First-principles data

r2SCAN meta-GGA run on Ba2V1.5As0.5O7 (#2), randomly mixed alloy finished: E_f = -2.86 eV atom⁻¹
r2SCAN meta-GGA run on W0.75Fe0.25 (Im-3m), random alloy finished: E_f = 0.15 eV atom⁻¹
r2SCAN+rVV10 run on monoclinic Tl2HgBr2Cl2 (#12) finished: E_f = -0.90 eV atom⁻¹
r2SCAN+U run on orthorhombic La2Mo2O7 (#58) finished: E_f = -2.85 eV atom⁻¹
r2SCAN+rVV10 run on monoclinic AlPSe (#12) finished: E_f = -0.58 eV atom⁻¹
r2SCAN meta-GGA run on pabstite (BaSnSi3O9) finished: E_f = -2.89 eV atom⁻¹
r2SCAN+rVV10 run on AgGaTe0.75S1.25 (#122), randomly mixed alloy finished: E_f = -0.47 eV atom⁻¹
r2SCAN meta-GGA run on tetragonal Ti4CO (#109) finished: E_f = -1.38 eV atom⁻¹
r2SCAN meta-GGA run on Al1.875Lu0.125O3 (#167), randomly mixed alloy finished: E_f = -3.30 eV atom⁻¹
r2SCAN meta-GGA run on Ta0.222Nb0.778Ge2 (P6222), random alloy finished: E_f = -0.30 eV atom⁻¹
r2SCAN+rVV10 run on triclinic C20H28N8Na2NiO6 (#2) finished: E_f = -0.30 eV atom⁻¹
r2SCAN+U run on Sr6YMn(BO3)6 (P-1) finished: E_f = -3.12 eV atom⁻¹
r2SCAN+rVV10 run on triclinic IrNb9S20 (#2) finished: E_f = -1.11 eV atom⁻¹
r2SCAN meta-GGA run on ScMn0.222Ag0.778Ge (#189), randomly mixed alloy finished: E_f = -0.61 eV atom⁻¹
r2SCAN+rVV10 run on GeSe0.75S1.25 (#122), randomly mixed alloy finished: E_f = -0.36 eV atom⁻¹
r2SCAN meta-GGA run on monoclinic Ag4CdGe2S7 (#9) finished: E_f = -0.38 eV atom⁻¹
r2SCAN meta-GGA run on Ba0.214Sr1.786In2O5 (#46), randomly mixed alloy finished: E_f = -2.35 eV atom⁻¹
r2SCAN meta-GGA run on Sn0.967C0.033 (Fd-3m), random alloy finished: E_f = 0.11 eV atom⁻¹
r2SCAN meta-GGA run on ZnO0.964Se0.036 (P63mc), random alloy finished: E_f = -1.59 eV atom⁻¹
r2SCAN+rVV10 run on monoclinic Ta2PdTe7 (#12) finished: E_f = -0.38 eV atom⁻¹
r2SCAN+U run on monoclinic FeB4O7 (#11) finished: E_f = -2.46 eV atom⁻¹
r2SCAN+rVV10 run on orthorhombic Ba2SiS4 (#62) finished: E_f = -1.92 eV atom⁻¹
r2SCAN meta-GGA run on tetragonal scheelite BiVO4 finished: E_f = -2.12 eV atom⁻¹
r2SCAN meta-GGA run on Al2.5B1.5C3 (R-3m), random alloy (remark: The cell didn't keep the structure that is given, since its atoms moved up to 1.0 Å from their sites, so its values are those of a distorted form) finished: E_f = 0.05 eV atom⁻¹
r2SCAN+rVV10 run on monoclinic ZrTaTe4 (#12) finished: E_f = -0.70 eV atom⁻¹
r2SCAN meta-GGA run on Mg0.65Zn0.35WO4 (#13), randomly mixed alloy finished: E_f = -2.48 eV atom⁻¹
r2SCAN meta-GGA run on Cu2GeSe1.467S1.533 (#44), randomly mixed alloy finished: E_f = -0.34 eV atom⁻¹
r2SCAN meta-GGA run on RhGa0.733Mg0.267 (#221), randomly mixed alloy finished: E_f = -0.77 eV atom⁻¹
r2SCAN+rVV10 run on GaSe0.75S0.25 (P63/mmc), random alloy finished: E_f = -0.70 eV atom⁻¹
r2SCAN meta-GGA run on Nb5SeTe3 (#87), randomly mixed alloy finished: E_f = -0.52 eV atom⁻¹
r2SCAN meta-GGA run on AgIn0.733Al0.267O2 (#166), randomly mixed alloy finished: E_f = -1.46 eV atom⁻¹
r2SCAN+rVV10 run on monoclinic Tl4LaF7 (#12) finished: E_f = -2.65 eV atom⁻¹